Calculated properties

Q: What does one-shot HSE06 on r2SCAN+rVV10 orbitals and geometries give for a t-Hf0.5Zr0.5O2 (001) slab in vacuum (P42/nmc, 6 cation layers) (indices on the 3.6×3.6×5.2 Å cell, Hf/Zr in alternate planes, per face and 26 Å² cell 1 × (3 O swapped for 2 N)) (remark: not checked against measurements; the film left that phase as it relaxed, and what it became depends on the search; the bare film is only metastable)?
A: The energy of the substituted film plus released H2O minus that of the bare film plus consumed NH3, per 3 O replaced by 2 N is 4.732 eV.

Q: What does one-shot HSE06 on r2SCAN+rVV10 orbitals and geometries give for an unsupported (101) nanosheet comprising 8 cationic layers of orthorhombic Pca21-HfO2 (polarization along c, NH3 adsorbed on both sides, 1 per side per 36 Å² surface cell) (remark: not checked against measurements; includes the effect of the field from its faces' net charge; the bare film is only metastable; it may have no barrier to the lower form; only metastable)?
A: The reaction energy per NH3 taken up by the bare film (negative if exothermic) is -1.677 eV.

Q: What does r2SCAN+rVV10 give for a t-ZrO2 (001) slab in vacuum (P42/nmc, 6 cation layers) (indexed with a = 3.6 Å, b = 3.6 Å, c = 5.2 Å, O adatoms in a peroxo configuration, 1 per 26 Å² cell on each face) (remark: not checked against measurements; the bare film is only metastable)?
A: The ΔE per O added as peroxide (from bare film + O2, ΔE < 0 favourable) is -0.078 eV and the change in ionization potential relative to the bare film (from the bulk VBM, averaged over both surfaces) is 0.07 eV.